Simulation summary

| formula | symmetry | case | expt. | method | remark | result |
|---|---|---|---|---|---|---|
| a-SiO2 with an OH site density of 4.1 sites/nm² | - | reaction O-[C3H9Si]* + TaCl5 → O-TaCl4* + [C3H9Si]Cl at a full inhibitor layer of (dimethylamino)trimethylsilane (bound by SiMe3(NMe2) + H* → SiC3H9* + C2H7N; 2.8 per nm²), surface cell area 1.45 nm² | - | HSE06-D3(BJ)//r²SCAN+rVV10 | not checked against measurements; an unconfirmed saddle; one patch of a glass that a learned potential made; the slab has a lower form | transition-state energy (relative to the separated reactants) 0.94 eV; activation barrier (from the adsorbed state) 1.63 eV |
| OH/NH-covered β-Si3N4(0001), with 6.0 OH nm⁻² and 6.0 NH nm⁻² | - | reaction O-H* + MoO2Br2 → O-MoOBr2(OH)*, 1.50 nm² supercell, gas pressure 10 Pa | - | transition-state theory on HSE06-D3(BJ)//r²SCAN+rVV10 | r2SCAN+rVV10 missed its lab check on sticking probabilities; a lower path may exist; the slab has a lower form; with estimated vibrations | log10 of the rate constant of the reaction from the adsorbed state in s⁻¹ (250 °C) 0.9 |
| cubic GaAs | - | point defect O_As, neutral, off-center O, 1 unpaired electron, defect concentration 1×10²⁰ cm⁻³ | - | PBEsol (partly with r²SCAN force constants) + T-matrix and Boltzmann transport | the same calculation in r2SCAN missed its lab check; leaves out scattering by the defect's spin or reorientation; rough, as it relaxed to another structure than r2SCAN's; that move may be an artifact of one k-point | mean phonon-defect scattering rate (0.5 THz) 0.066 ns⁻¹; mean phonon-defect scattering rate (1 THz) 1.3 ns⁻¹; mean phonon-defect scattering rate (1.5 THz) 9.8 ns⁻¹; mean phonon-defect scattering rate (2 THz) 38 ns⁻¹; mean phonon-defect scattering rate (3 THz) 44 ns⁻¹; mean phonon-defect scattering rate (4 THz) 15 ns⁻¹ |
| amorphous InGaZnO4 | - | Zn atom (neighbours O at 1.89, 1.99, 2.01 and 2.02 Å; nearest metal Zn at 2.86 Å; 6.54 Å from the defect) at an O vacancy holding one H (charge 0; as H on metal; the missing O was bonded to 2 In and 1 Ga; nearest metals Ga at 2.1 Å, Ga at 2.3 Å, In at 2.5 Å, In at 2.7 Å and In at 3.4 Å) | - | HSE06 on r²SCAN geometries | not checked against measurements; a learned potential made the glass; it may ionize in a larger cell; the isotropic part lacks core polarization; this form is never the stable one in HSE06 | isotropic ⁶⁷Zn hyperfine coupling 30.1 MHz; principal ⁶⁷Zn hyperfine value (smallest in size) 29.2 MHz; principal ⁶⁷Zn hyperfine value (middle in size) 29.4 MHz; principal ⁶⁷Zn hyperfine value (largest in size) 31.7 MHz |
| gas-phase reaction Hf(NMe2)3(OtBu) → Hf(NMe2)3(OH) + Me2C=CH2 | - | - | - | ωB97M(2)//PBE0-D3(BJ) | not checked against measurements | activation enthalpy at 298 K (one step) 257.1 kJ/mol |
| isolated system of one neutral technetium atom and one neutral mercury atom | - | interaction energy as a fraction of the bare internuclear repulsion, lowest state identified | - | scalar-relativistic r²SCAN | not checked against measurements | screening function (0.9 Å apart) 0.00803; screening function (1 Å apart) 0.00553 |
| reaction Ni(Me-amd)2* → Ni(CH3NC(CH3)NCH2)(Me-amd)* + H* on Ni-terminated δ-Ni2Si(100) (axes b < a < c) | - | Me-amd: N,N'-dimethylacetamidinate | - | RPBE//rev-vdW-DF2 | this method puts whole depositions too far uphill | reaction energy (each species adsorbed separately) 0.19 eV |
| Rh | Fm-3m | (465) surface plane, off-cut from (111), not reconstructed | Rh (fcc, Fm-3m): work function 4.75 eV (polycrystal) | GGA-PBEsol | not checked against measurements | work function 5.06 eV |